wurtzite ZnO (space group P63mc), Mg on Zn's site next to Na on Zn's site, charge -1, atom: Na with 4 O at 2.18 to 2.19 Å, part of the defect / r2SCAN ΔSCF (remark: such values missed their lab check, which had only other elements) / core-level Na 1s binding-energy shift (relative to Na on Zn's site at charge -1) 0.01 eV / initial-state part of the Na 1s shift (relative to Na on Zn's site at charge -1) 0.01 eV / final-state (screening) part of the Na 1s shift (relative to Na on Zn's site at charge -1) 0.00 eV